NaCl-type strontium sulfide by AM05 -> TO(Γ) frequency 177 1/cm; vs experiment: zone-centre TO phonon = 185 cm⁻¹
trigonal cesium hexafluorohafnate (Cs2HfF6) [P-3m1] by HSEsol (remark: the highest polar mode's) -> TO(Γ) frequency 478 1/cm
villiaumite (sodium fluoride) by PBE+D3 -> TO(Γ) frequency 250 1/cm; vs experiment: zone-centre TO phonon = 238.9 cm⁻¹
cubic indium monotelluride (InTe) [Fm-3m] by MS2 -> TO(Γ) frequency 91.6 1/cm
orthorhombic tantalum(V) nitride (Ta3N5) [Cmcm] by r²SCAN+D3 (remark: the highest polar mode's) -> TO(Γ) frequency 862 1/cm
m-lanthanum vanadate by r2SCAN meta-GGA (remark: the highest polar mode's) -> TO(Γ) frequency 884 1/cm
rock-salt barium oxide by vdW-DF2 -> TO(Γ) frequency 114 1/cm; vs experiment: zone-centre TO phonon = 146 cm⁻¹
rock-salt lithium chloride [Fm-3m] by BEEF-vdW -> TO(Γ) frequency 168 1/cm; vs experiment: zone-centre TO phonon = 191 cm⁻¹ (table mostly at 300 K)
tetragonal terbium phosphate (TbPO4) [I41/amd] by r²SCANh (remark: the highest polar mode's) -> TO(Γ) frequency 1073 1/cm
wurtzite cadmium selenide [P63mc] by B3LYP (remark: the highest polar mode's) -> TO(Γ) frequency 154 1/cm; vs experiment: zone-centre TO phonon = 165 cm⁻¹
cubic cesium silver bismuth bromide (Cs2AgBiBr6) [Fm-3m] by r²SCAN+D3 (remark: the highest polar mode's) -> TO(Γ) frequency 146 1/cm
galena (lead sulfide) by PET-OMat, harmonic, on a structure that the potential relaxed and DFT didn't -> TO(Γ) frequency 43.1 1/cm; vs experiment: zone-centre TO phonon = 64.9 cm⁻¹ (infrared absorption maximum)
wolframite-type MgWO4 [P2/c] by RPBE (remark: the highest polar mode's) -> TO(Γ) frequency 825 1/cm
rhombohedral CrSc3O6 [R-3] by r²SCAN+D4 (remark: the highest polar mode's) -> TO(Γ) frequency 639 1/cm
B1 rubidium bromide by revPBE+D3 -> TO(Γ) frequency 83.7 1/cm; vs experiment: zone-centre TO phonon = 88 cm⁻¹ (infrared reflectivity oscillator fit)
Li2ZrF6 [P-31m] by r2SCAN meta-GGA (remark: the highest polar mode's) -> TO(Γ) frequency 494 1/cm
cubic gallium nitride by revPBE -> TO(Γ) frequency 507 1/cm; vs experiment: zone-centre TO phonon = 552 cm⁻¹ (cubic, 298 K, Raman scattering)
rock-salt RbF [Fm-3m] by r²SCAN+D4 -> TO(Γ) frequency 160 1/cm; vs experiment: zone-centre TO phonon = 154 cm⁻¹ (table mostly at 300 K)
B1 magnesium oxide by LAK -> TO(Γ) frequency 402 1/cm; vs experiment: zone-centre TO phonon = 401 cm⁻¹ (cubic)
PbF2 [Fm-3m] by r²SCAN+rVV10 -> TO(Γ) frequency 115 1/cm; vs experiment: zone-centre TO phonon = 102 cm⁻¹ (fluorite, 298 K)
rock-salt cobalt(II) oxide by AM05 (remark: the mean of the levels into which its lower symmetry splits it) -> TO(Γ) frequency 355 1/cm; vs experiment: zone-centre TO phonon = 349 cm⁻¹ (infrared)
indium antimonide-I by HSE06+D3 -> TO(Γ) frequency 188 1/cm; vs experiment: zone-centre TO phonon = 179 cm⁻¹ (cubic)
orthorhombic tetrapotassium hexaniobate (K4Nb6O17) [Pna21] by r²SCAN+rVV10 (remark: the highest polar mode's) -> TO(Γ) frequency 924 1/cm
rock-salt titanium nitride by PET-MAD, harmonic, on a structure that the potential relaxed and DFT didn't -> TO(Γ) frequency 535 1/cm
tetragonal cadmium silicon phosphide (CdSiP2) [I-42d] by HSE06 hybrid DFT (remark: the highest polar mode's) -> TO(Γ) frequency 490 1/cm
rock-salt CrN [Fm-3m] by r²SCAN+D3 -> TO(Γ) frequency 394 1/cm
zinc-blende aluminum phosphide [F-43m] by r²SCAN0 -> TO(Γ) frequency 449 1/cm; vs experiment: zone-centre TO phonon = 54.6 meV, or 440 cm⁻¹ (300 K)
monoclinic Ga2S3 [Cc] by HSE06 hybrid DFT (remark: the highest polar mode's) -> TO(Γ) frequency 410 1/cm; vs experiment: Ga2S3 (γ, F-43m): zone-centre TO phonon = 9.45 THz (298 K, infrared reflectivity)
wurtzite aluminum nitride [P63mc] by PBE0 (remark: the highest polar mode's) -> TO(Γ) frequency 679 1/cm; vs experiment: zone-centre TO phonon = 82.7 meV (wurtzite)
perovskite potassium magnesium fluoride by B3LYP (remark: the highest polar mode's) -> TO(Γ) frequency 432 1/cm
zinc-blende gallium antimonide by r²SCAN0 -> TO(Γ) frequency 233 1/cm; vs experiment: zone-centre TO phonon = 225 cm⁻¹ (infrared absorption maximum)
rock-salt AgF [Fm-3m] by BEEF-vdW -> TO(Γ) frequency 150 1/cm; vs experiment: zone-centre TO phonon = 176 cm⁻¹ (low temperature)